Simulation summary

| Crystal | Space group | System | Method | Remark | A_iso(¹⁷⁷Hf) [MHz] | Dipolar ¹⁷⁷Hf hyperfine coupling constant T (A∥ = a_iso + 2T) [MHz] |
|---|---|---|---|---|---|---|
| monoclinic HfO₂ | - | tungsten–sulfur complex (W_Hf–S_O), charge +1, spin 1/2, on the O site with 4 Hf at a mean 2.20 Å, about C1 symmetry, nucleus: Hf with 7 O at 2.03 to 2.25 Å, 3.27 Å from the atom with the most spin, mean of 2 alike | HSE06 | hardly checked against measurements for such a metal; the isotropic part lacks core polarization | 9.18 | 0.74 |
| ordered Hf₀.₅Zr₀.₅O₂ | Pc | tungsten–aluminum complex (W_Hf–Al_Hf), polar orthorhombic phase, Hf and Zr in alternate (001) planes, charge -2, spin 3/2, about C1 symmetry, nucleus: Hf with 7 O at 2.03 to 2.27 Å, 3.41 Å from the atom with the most spin | r²SCAN on HSE06 geometries | hardly checked against measurements for such a metal; the isotropic part lacks core polarization | 5.08 | 0.19 |